First-principles data

Task: estimate the PET-OMAD-S (machine-learned potential) result for A15 V3Pd (Pm-3n) (+1.5% strain along the [111] axis, no transverse cell relaxation).
Answer: elastic strain energy 2.815 meV per atom and σ_uniaxial (tensile > 0) 4.430 GPa

Task: estimate the rVV10 result for C6H6N2O2Se (P-1) (remark: without LO-TO splitting).
Answer: top zone-centre optical mode 3340 cm^-1